First-principles data

When Mg6CoO8 (Fm-3m) is calculated with r2SCAN+U shifted to the HSE06 gap, the direct absorption edge (α = 10 μm⁻¹) is 3.80 eV, the α at 589 nm (direct transitions only) is 0.00 per μm and the maximum theoretical PV efficiency for a 0.5-micrometer-thick absorber (direct absorption only) is 1.0 %.